First-principles data

formula & symmetry & functional & G [GPa] & elastic modulus [GPa] \\
\hline
NiTi11O24 & Cmmm & r²SCAN+U & 119 & 304 \\
Ba$_{2}$ZnSi$_{3}$ & P6/mmm & r²SCAN+rVV10 & 46 & 109 \\
Lu6ThPdGe2Si10 & Pm & r²SCAN & 36 & 96 \\
Sm2ScAu3Sb4 & I-42d & r²SCAN & 36 & 96 \\
Zr$_{2}$CuZn$_{2}$Al & C2/m & r²SCAN & 77 & 190 \\
Sb$_{2}$Te$_{2}$S & R$\bar{3}$m & r²SCAN+D4 & 18 & 45 \\
MgZn$_{4}$O$_{5}$ & P2$_{1}$ & r²SCAN+rVV10 & 42 & 115 \\
Ti$_{4}$Nb$_{2}$WSb & I4/mmm & r²SCAN & 38 & 106 \\
TiAs$_{2}$O$_{7}$ & P2$_{1}$/c & r²SCAN & 35 & 80 \\
Ag$_{4}$Zn$_{3}$ & I4/mmm & r²SCAN & 29 & 80 \\
ScZr$_{2}$Pt$_{2}$ & I4/mmm & r²SCAN & 50 & 134 \\
Na$_{10}$YSb$_{9}$Te$_{20}$ & C2/c & r²SCAN+rVV10 & 21 & 52 \\
Mo2Rh & P21/m & r²SCAN & 99 & 266 \\
Cs4In3AlSi2P8 & P222 & r²SCAN+rVV10 & 16 & 40 \\
LiGaS$_{2}$ & I$\bar{4}$2d & r²SCAN+rVV10 & 24 & 62 \\
Mg2UN3 & C2/m & r²SCAN & 70 & 181 \\
Al$_{4}$C$_{2}$SeS & I$\bar{4}$ & r²SCAN & 71 & 177 \\
BaCO$_{3}$ & R3m & r²SCAN+rVV10 & 23 & 60 \\
MoNiB & Pnma & r²SCAN & 164 & 417 \\
Mg3Rh4Pd2Ga2Sb & I4/mmm & PBEsol & 57 & 152 \\
Be4PoSe3 & P3m1 & r²SCAN+rVV10 & 48 & 119 \\
Fe$_{21}$Ge$_{4}$BAs$_{3}$ & P$\bar{3}$m1 & r²SCAN & 46 & 125 \\
In$_{2}$W$_{3}$O$_{12}$ & P2$_{1}$3 & r²SCAN & 23 & 59 \\
LaSi & Cmcm & r²SCAN+rVV10 & 46 & 114 \\
Pt$_{3}$Ga$_{3}$Ge$_{4}$ & Im$\bar{3}$m & r²SCAN & 50 & 133 \\
Ga$_{2}$Al$_{7}$ & R$\bar{3}$m & r²SCAN & 34 & 91 \\
Rb$_{2}$CdO$_{2}$ & C2/c & r²SCAN & 12 & 34 \\
Co$_{3}$Si & Cmcm & r²SCAN & 110 & 284 \\
ReCl$_{3}$ & R$\bar{3}$m & r²SCAN+rVV10 & 9 & 22 \\
Sc$_{2}$In$_{2}$S & R$\bar{3}$m & r²SCAN & 27 & 73 \\
Ta$_{2}$NiCuAl$_{2}$ & C2/m & r²SCAN & 121 & 301 \\
Y2OsO6 & P42/mnm & r²SCAN & 61 & 163 \\